Computed values

Compound & Method & Remark & Adsorption energy from the free atom (negative if bound) [eV] \\
\hline
single Y adatom on the bare Ti termination of TiN(111) & rev-vdW-DF2 & the same calculation in r2SCAN+rVV10 missed its lab check on metal adatoms & -4.580 \\
single Ag adatom on Ir(111) with both in-plane lattice constants reduced by 3% & RPBE & the same calculation in r2SCAN+rVV10 missed its lab check on metal adatoms & -1.979 \\
individual Pt atom on the (211) surface of Mo & r2SCAN+rVV10 & this method missed its lab check on metal adatoms; the slab's magnetism may be an artefact & -6.984 \\
a single P adatom on W(110) & GGA-PBEsol & not checked against measurements & -6.420 \\
homoepitaxial Pt adatom on Pt(111) under 3% biaxial tensile strain & GGA-PBEsol & the same calculation in r2SCAN+rVV10 missed its lab check on metal adatoms & -5.397 \\
isolated Cr_ad on H:Si(100)-(2×1) (one Si–H bond per dimer atom) & HSE06+D3(BJ)//r2SCAN+rVV10 & the same calculation in r2SCAN+rVV10 missed its lab check on metal adatoms; the adatom is metastable, as it's lower once it enters or rearranges the surface; it lies within the top layers, so is no ordinary adatom; may depend on the cell and k-mesh & -1.519 \\
isolated V adatom on the bare MgO(100) surface & GGA-PBEsol & the same calculation in r2SCAN+rVV10 missed its lab check on metal adatoms; functionals disagree on its spin & -1.403 \\
a single W adatom on Ru(0001) with a quarter monolayer of O & GGA-PBEsol & the same calculation in r2SCAN+rVV10 missed its lab check on metal adatoms; the adatom is metastable, as it's lower once it enters or rearranges the surface; the added element's arrangement is assumed & -8.240 \\
individual B atom on the (0001) surface of Ti & r2SCAN+rVV10 & not checked against measurements; the adatom is metastable, as it's lower once it enters or rearranges the surface & -5.472 \\
individual Si atom on the (0001) surface of Hf & GGA-PBEsol & not checked against measurements & -5.320 \\
atomic Ir on a single HfS$_2$ sheet (1T polytype, isolated adatom) & r2SCAN+rVV10 & this method missed its lab check on metal adatoms & -4.860 \\
a single Re adatom on Pd(111) & RPBE & the same calculation in r2SCAN+rVV10 missed its lab check on metal adatoms; functionals disagree on its spin; the slab's magnetism may be an artefact & -3.531 \\